Calculated properties

When a bilayer of α-In2Se3-type Al2Te3 (fourfold side down) sliding from AbBcA BaAcB to AbBcA CbBaC stacking (sites lettered from the bottom, anions in capitals) is calculated with r2SCAN+rVV10 (remark: not checked against measurements; rough, as the gap is nearly or fully closed), the change in the electrostatic potential step (vacuum above minus below) is 19.4 mV, the switchable 2D polarization (half the magnitude of the change in the vertical dipole per area) is 0.086 pC/m, the interlayer binding energy (in AbBcA BaAcB stacking) is 15.40 meV/Å² and the peak interlayer shear stress (out of AbBcA BaAcB stacking) is 260 MPa.

We ran HSE06-D3(BJ) on r2SCAN+rVV10 geometries on a ZrS2-supported HfSSe layer (Se-Hf-S bottom to top) under the AbC AcB → AbC BaC sliding transition (sites lettered from the bottom, anions in capitals, strained to a common lattice) (remark: not checked against measurements) and found that its change in the electrostatic potential step (vacuum above minus below) is -79.1 mV and its switchable 2D polarization (half the magnitude of the change in the vertical dipole per area) is 0.350 pC/m.

We ran HSE06-D3(BJ) on r2SCAN+rVV10 geometries on a bilayer of GaSe-type Ga2SSe (Se-Ga-Ga-S from the bottom) on HfS2 sliding from AbC AbbA to AbC BccB stacking (sites lettered from the bottom, anions in capitals, strained to a common lattice) (remark: not checked against measurements) and found that its change in the electrostatic potential step (vacuum above minus below) is -8.6 mV and its switchable 2D polarization (half the magnitude of the change in the vertical dipole per area) is 0.038 pC/m.